First-principles data

crystal; symmetry; case; method; remark; result
YCoSi; P4/nmm; (100) surface, 9.8 Å film; r²SCAN+rVV10; -; DOS near EF (about ±0.2 eV) 0.539 states/eV per atom
tetragonal ScZrZn₂; #123; neutral vacancy on the scandium sublattice (V_Sc), 32-atom cell, from the pure elements; r2SCAN meta-GGA; doubtful; ΔEf 2.40 eV
monoclinic Ba₄AgP; #10; -; HSE06 hybrid DFT; -; DOS near EF (about ±0.4 eV) 0.753 states/eV per atom
BaIn2Ga2; I4/mmm; -; MACE-MPA-0 (machine-learned potential); -; mean atomic volume 26.7 Å^3/atom
orthorhombic WCrO₄; #65; molybdenum dopant on a tungsten site (Mo_W), 1 in 4; r2SCAN meta-GGA; "not the ground state; doubtful: the cells may differ in a second way, such as a distortion that only some of them made, so their differences needn't come from the stated change"; "DOS near EF (about ±0.4 eV) 0.158 states/eV per atom; spin polarization around the Fermi energy 52.06 %; total spin moment ms of the cell 14 μ_B"
monoclinic BaMoO₄; #15; iridium dopant on a molybdenum site (Ir_Mo), 1 in 4; optPBE-vdW; -; "total spin moment ms of the cell 1 μ_B; highest spin magnetic moment among all atomic sites 0.450 μ_B; median optical excitation energy 6.752 eV"
orthorhombic Ru₂IrNiAl₄; #25; -; mBEEF; -; DOS near EF (about ±0.4 eV) 0.236 states/eV per atom
rhombohedral ZnWF₆; #148; neutral vacancy on the tungsten sublattice (V_W), 32-atom cell; LDA+U; -; DOS near EF (about ±0.4 eV) 0.667 states/eV per atom
B2 VTc; -; -; HSE06 hybrid DFT; -; calculated VBM–CBM gap 0.00 eV
monoclinic Co₃PtNi₂; #12; -; EAM (force field); -; lowest optical phonon frequency at Γ (imaginary shown as negative) 91.89 cm⁻¹
triclinic Pb₇S₂Se₃Te₂; #2; bromine dopant on a selenium site (Br_Se) (site 1 of 2), 1 in 6; DFT (PBEsol); -; "calculated largest energy gap near the Fermi level 0.242 eV; calculated ε(lowest unoccupied) − ε(highest occupied) 0.000 eV"
(001)-oriented tetragonal FeCo₄Ni₄ surface; #139; 3.5 Å film; DFT-LDA; doubtful: it includes the strain energy of another functional's geometry; specific surface energy 3.43 J/m2